With GGA-PBE, we obtain for orthorhombic Li4ZrS3O in Cmc21 (remark: doubtful) an effective mass of electrons of 1.79 m_0.